Computed values

- VCr2 (001) (I4/mmm, No. 139), slab thickness = 8.6 Å: r2SCAN (remark: doubtful) calculated band gap 0.00 eV
- Mn2Fe2Pt4Ni5 (Cm, No. 8): PBEsol enthalpy of formation -0.13 eV atom⁻¹